Y2Hf2Ir3 (10-11) (R-3m), 3.9 Å film by HISS → theoretical energy gap 0.00 eV